Computed values

K₃GeClF₆ (P6₃mc) / DD-r2SCANH with spin-orbit coupling / difference between the lowest direct and fundamental band gaps (E_dir − E_g) in DD-r2SCANH 0.00 eV
Ba3W2O9 (R-3m) / DD-r2SCANH with spin-orbit coupling / difference between the lowest direct and fundamental band gaps (E_dir − E_g) in DD-r2SCANH 0.00 eV
defect chalcopyrite ZnGa2Se4 (I-4) / DD-r2SCANH with spin-orbit coupling / difference between the lowest direct and fundamental band gaps (E_dir − E_g) in DD-r2SCANH 0.00 eV
CaGa₂SiO₆ (P2₁/c) / DD-r2SCANH with spin-orbit coupling / difference between the lowest direct and fundamental band gaps (E_dir − E_g) in DD-r2SCANH 0.00 eV
Li₂TaSbO₆ (P2/c) / DD-r2SCANH with spin-orbit coupling / difference between the lowest direct and fundamental band gaps (E_dir − E_g) in DD-r2SCANH 0.00 eV
KAuTe (Pmma) / DD-r2SCANH with spin-orbit coupling / difference between the lowest direct and fundamental band gaps (E_dir − E_g) in DD-r2SCANH 0.03 eV
CuAuI2 (I-42d) / DD-r2SCANH with spin-orbit coupling / difference between the lowest direct and fundamental band gaps (E_dir − E_g) in DD-r2SCANH 0.00 eV
CsSiPTe (C2) / DD-r2SCANH with spin-orbit coupling / difference between the lowest direct and fundamental band gaps (E_dir − E_g) in DD-r2SCANH 0.04 eV